crystal; space group; functional; volume [Å³ per atom]
Cr3IrN; Pm-3m; PET-OMat-S (machine-learned potential); 11.1